DFT results

| Formula | Space group | Case | Method | Maximum change in position of a host atom [Å] |
|---|---|---|---|---|
| In3NPAs | Cm | neutral As interstitial, 36-atom cell | GGA-PBEsol | 1.024 |
| CaMnGe2O7 | C2 | neutral O vacancy (site 2 of 4), 33-atom cell | HSE06 | 0.341 |
| GaIn<sub>5</sub>P<sub>2</sub>Sb<sub>4</sub> | Pmm2 | neutral native gallium interstitial (Ga<sub>i</sub>), 24-atom cell | r²SCAN | 0.182 |
| Y4Ga3Al | Pmm2 | neutral Ga vacancy (site 3 of 3), 32-atom cell | r²SCAN | 0.054 |
| AuYSi | Pnma | neutral interstitial hydrogen (H<sub>i</sub>), 24-atom cell | GGA-PBEsol | 0.141 |
| RbH4VO2F4 | C2/c | neutral H interstitial, 24-atom cell | r²SCAN | 1.783 |
| Ca2Pt4AgGa3 | P-4m2 | neutral Ca interstitial, 40-atom cell | r²SCAN | 2.304 |
| MoHf<sub>4</sub>C<sub>5</sub> | R-3m | neutral native carbon interstitial (C<sub>i</sub>), 30-atom cell | r²SCAN | 0.517 |